First-principles data

Formula	Case	Functional	Remark	Result
amorphous InGaZnO₄ with a low mass density of 4.75 g cm⁻³	O atom (bonded to 1 In and 2 Ga; 3.32 Å from the defect) at an O vacancy (charge +2; the missing O was bonded to 3 In and 1 Ga; nearest metals In at 2.4 Å, In at 2.6 Å, Ga at 2.7 Å, In at 3.0 Å and Zn at 3.6 Å)	r²SCAN	such values missed their lab check; a learned potential made the glass; the structure isn't a minimum in HSE06; includes a lasting rearrangement of the glass	quadrupole coupling C_Q of ¹⁷O 3.60 MHz; field-gradient asymmetry η 0.73
(101) face of alpha-cristobalite SiO₂ carrying 4.9 hydroxyls per square nanometre as single silanols	C atom (bonded to H, 2 C and La; one of 15 alike) of intact adsorbed LaCp3, surface coverage 0.61 nm⁻²	r²SCAN on r²SCAN+rVV10 geometries	less sure, as electrons probably drifted into a level that the hole pulls down	Bader charge of C (with the core hole, counting its charge) -1.26 e; adsorbate's gain of Bader electrons with the core hole (which overstates the charge transfer) 0.07